Computed values

compound & symmetry & case & method & remark & result \\
\hline
Mo(110) (clean surface) & - & reaction [C2H5O]* + Ru(tmm)(CO)3 → [C2H5O]Ru(tmm)(CO)2* + CO (Ru(tmm)(CO)3 = tricarbonyl(trimethylenemethane)ruthenium) at a full inhibitor layer of ethanol (bound by EtOH → C2H5O* + ½ H2; 5.9 per nm²), 1.54 nm² slab cell, gas phase at 10 Pa & transition-state theory on r2SCAN+rVV10 & not checked against measurements; from a constrained structure, not a true saddle; with estimated vibrations & log10 of the frequency factor for reaction of the adsorbed molecule in s⁻¹ at 250 °C 10.6; log10 of the forward rate constant from the adsorbed state (s⁻¹) at 250 °C -14.5 \\
polar Pca2₁ phase of ZrO$_2$ with 6.25 cat.% Lu and compensating vacancies on 1.56% of O sites & - & film orientation (111), biaxial strain -2%, alloy model: one Zr$_{30}$Lu$_2$O$_{63}$ SQS, domain state: single, tensor axes: 1 = long axis, 3 = P direction from the fluorite reference & r2SCAN & not checked against measurements & effective piezoelectric coefficient d$_{33}$,f of a clamped film along the film normal -3.52 pm/V \\
an O vacancy holding two H in amorphous In-Ga-Zn oxide (In:Ga:Zn = 3:1:1) & - & mean over sites & HSE06 (relaxed in HSE06) + transition-state theory with r2SCAN prefactors & a learned potential made the glass; not checked against measurements & log10 of the jump rate in Hz at 100 °C, lowest-barrier H hop between metal neighbours, charge state 0 5.0; log10 of the jump rate in Hz at 250 °C, lowest-barrier H hop between metal neighbours, charge state 0 7.3; log10 of the jump rate in Hz at 400 °C, lowest-barrier H hop between metal neighbours, charge state 0 8.6 \\
Ti substituting for Al at the metastable form of the coincidence interface of RuAl(110) with O-terminated α-quartz SiO2(0001) & - & substituting on the most open Al site, one solute atom per 1.26 nm², matched at 10:6 surface cells, rotated by 0°, SiO$_2$ strained by 1.1% and -1% & r2SCAN & not checked against measurements; an idealized interface, with no sites tried inside the SiO2; the partner has distorted; the clean interface may be only metastable; may not be fully relaxed; the host has moments that may be an artifact; the interface was relaxed in a higher electronic state & segregation energy relative to a substitutional site in bulk RuAl (negative = favorable segregation) 0.36 eV \\
SiH$_3$N(CH$_3$)$_2$ adsorbate on Ru/Si-terminated RuSi(110) in the CsCl structure & - & - & rev-vdW-DF2 & - & ZPE change on adsorption 0.01 eV; net atoms-in-molecules (AIM) charge of the adsorbate -0.01 e; work function shift on adsorption at 1 adsorbate per 0.97 nm² -1.21 eV; largest harmonic frequency of the adsorbed species 3038 cm⁻¹ \\
amorphous indium gallium zinc oxide with an atomic ratio of In:Ga:Zn = 2:2:1 & - & O atom (bonded to 1 In and 2 Ga at 1.88 to 2.16 Å), quenched, defect-free, sample ID 8 & HSE06 on r2SCAN geometries & such values missed their lab check; a learned potential made the glass & ¹⁷O quadrupole coupling C_Q (eQV_zz/h) 5.13 MHz \\
gaseous Ru(SiH3)2(tmm)(CO)2 & - & tmm: trimethylenemethane & ωB97X-D3(BJ) & - & electric dipole moment 3.17 D \\
elementary step Ta(NH$_2$)I$_4$* → Ta(NH$_2$)I$_3$* + I* on the N-terminated (10$\bar{1}$1) surface of ε-phase TaN & - & - & optB88-vdW//rev-vdW-DF2 & this method puts whole depositions too far uphill & ΔE of reaction with adsorbates at infinite separation -1.27 eV \\
wurtzite GaN alloyed with Mg and Si at 8.33% and 8.33% of the cation sites, respectively & - & (0001) film, -2% biaxial strain, one Ga$_{40}$Mg$_4$Si$_4$N$_{48}$ SQS, single-domain & r2SCAN+rVV10 & this method missed its lab check & effective piezoelectric coefficient d$_{33}$,f of a clamped film along the film normal 1.34 pm/V \\
MoN & Pnma & interstitial Cu & r2SCAN & - & partial charge on copper from Bader analysis 0.33 e; local magnetic moment on Cu 0.0 μB; defect relaxation volume 13.9 Å^3; nearest Cu–N separation 1.83 Å; nearest Cu–Mo separation 2.36 Å \\
elementary reaction Hf(N(CH$_3$)$_2$)4(ad) → Hf(N(CH$_3$)$_2$)3(ad) + N(CH$_3$)$_2$(ad) on HfN(100) (Hf/N-terminated) & - & - & RPBE//rev-vdW-DF2 & the program warned about an electronic state & forward activation barrier from the adsorbed reactant 0.60 eV; transition-state energy relative to the gas-phase reactant 0.48 eV \\
gaseous PbOCl & - & name: chlorooxolead & CCSD(T)//ωB97X-D3(BJ) & not checked against measurements & VIE 10.32 eV; first adiabatic ionization energy (cation relaxes to a rearranged structure) 8.30 eV; vertical electron affinity (VEA) 2.89 eV; EA (adiabatic) 3.27 eV; anion vertical electron detachment energy (VEDE) 3.71 eV \\
anatase (titanium(IV) oxide) & - & substitutional copper on the titanium site (Cu$_{Ti}$), charge -1, spin 1, about D2d symmetry, nucleus: Cu with 6 O at 1.96 to 1.99 Å, part of the defect and with the most spin & HSE06 & not checked against measurements & ⁶³Cu quadrupole coupling constant C$_Q$ 13.5 MHz; asymmetry parameter η 0.00 \\
NH adlayer on the Si-terminated Mo$_5$Si$_3$ (110) facet & - & supercell area of 1.01 nm² & r2SCAN+rVV10//rev-vdW-DF2 & not checked against measurements; the surface itself rearranges; at best metastable in rev-vdW-DF2 & mean formation energy per adsorbate at 19.9 per nm², against NH$_3$(g) and H$_2$(g) 0.13 eV \\
amorphous indium gallium oxide (3:1 In:Ga) with one O replaced by N & - & oxygen position formerly bound to one gallium (2.01 Å) and three indium atoms (2.07, 2.08, 2.28 Å) & DD-PBE0 & a learned potential made the glass; not checked against measurements, and a related check on crystals missed; one site in one model & charge-state transition level (-/+) under the CBM 0.93 eV; charge-state transition level (-/+) referenced to the VBM 2.02 eV \\
V-on-W substitutional defect in freestanding 1L-WS$_2$ (2H, biaxial strain ε = +4%) & - & - & dielectric-dependent range-separated hybrid r2SCAN & depends on the cell's size; such values missed their lab check & charge-state transition level (0/+) referenced to the VBM 0.00 eV; charge-state transition level (0/+) under the CBM 1.91 eV; defect level ε(+1/0) with respect to the vacuum level -6.17 eV \\
Al3Zr & I4/mmm & randomly placed interstitial O atoms, D023 structure, 12.0 per 100 lattice sites & r2SCAN on PBEsol geometries & - & N(E$_F$) 0.30 states/(eV atom) \\
Si–N bond cleavage by aqueous OH⁻ in the silicon nitride cluster model Si(NH$_2$)$_2$F-NH$_2$ & - & 1 M etchant, 3 more waters treated explicitly, associative channel & ωB97M-V/SMD//B3LYP-D4 & this method missed its lab check & IM3 adduct electronic energy (vs. free reactants) -85.3 kJ mol⁻¹; electronic energy ΔE of the fourth reaction intermediate (adduct) referenced to infinitely separated reactants -87.6 kJ mol⁻¹; TS4 electronic energy relative to infinitely separated reactants (Si-N bond scission) -85.2 kJ mol⁻¹; electronic energy of the product complex relative to the isolated reactants -113.7 kJ mol⁻¹ \\
gas-phase insertion TS for SiH$_2$Cl$_2$ + SiCl$_2$ → SiHCl$_2$SiHCl$_2$ & - & S = 0 pathway & ωB97X-D3(BJ) & - & breaking silicon–hydrogen bond distance 1.71 Å; order of the breaking silicon-hydrogen bond from Mayer analysis 0.46; forming Si–Si bond length 2.33 Å; forming Si···Si Mayer bond order 0.80; Si-H distance (forming bond) 1.78 Å; MBO(Si···H) for the bond being formed 0.46 \\
gas-phase dissociation ZnEt2(SMe2) → ZnEt(SMe2) + C2H5 & - & - & r2SCAN-D4//ωB97X-D3(BJ) & not checked against measurements & dissociation energy at 0 K 2.60 eV \\
NH$_2$N* → NHN* + H* on Ir(111) & - & - & harmonic transition-state theory on rev-vdW-DF2 & this method missed its lab check on barriers & log₁₀ of the forward rate constant k$_f$ (s⁻¹) at 200 °C 4.2; log₁₀ of the forward rate constant k$_f$ (s⁻¹) at 300 °C 5.8; log₁₀ of the forward rate constant k$_f$ (s⁻¹) at 400 °C 6.9; log10(k$_{rev}$/s⁻¹) at 300 °C, per site at unit coverages 4.7 \\
gaseous Ir(CO)(CNMe)⁺ & - & singlet, cation of: carbonyl(methyl isocyanide)iridium & ωB97X-D3(BJ) & a ground state's spin is unsure; the ion may have a lower form & net atomic charge of iridium in the Hirshfeld scheme 0.44 e; q$_{Hirshfeld}$(CO) 0.16 e; Hirshfeld charge on the methyl isocyanide ligand 0.40 e \\
isolated neutral K–Pd atom pair & - & lowest-energy state found, with respect to the isolated atoms & scalar-relativistic ωB97M-V & not checked against measurements & interaction energy ΔE$_{int}$ at 0.25 Å 9172.1 eV; interaction energy ΔE$_{int}$ at 0.3 Å 6119.5 eV; interaction energy ΔE$_{int}$ at 0.35 Å 4168.9 eV; interaction energy ΔE$_{int}$ at 0.4 Å 2905.8 eV; interaction energy ΔE$_{int}$ at 0.45 Å 2094.8 eV; interaction energy ΔE$_{int}$ at 0.5 Å 1549.3 eV \\
amorphous HfO$_2$ with a surface OH density of 6.7 nm⁻² & - & band of the O-H stretch of OH bonded to Hf (one mode per cell), 1.2 nm² surface cell & r2SCAN+rVV10 & such values missed their lab check in r2SCAN+rVV10; one small patch, and a learned potential made the glass & ν̃_harm 3842 cm⁻¹; anharmonic vibrational frequency in the Morse approximation 3655 cm⁻¹; harmonic band position after H → D exchange 2797 cm⁻¹ \\